First-principles data

Calculations on platinum incorporated on the ruthenium sublattice in TaRuCoZn in No. 216 (substituted fraction x = 1/8) with r2SCAN meta-GGA yield a unit cell dimension a of 6.022 Å, an average distance from the dopant site to its 8 nearest neighbors of 2.634 Å and a volume change per atom of 0.567 %.
With HSE06 hybrid DFT, we obtain for substitutional niobium in In in No. 139 (substituted fraction x = 1/32) an electronic density of states near the Fermi level (within about 0.4 eV) of 0.405 states/eV per atom.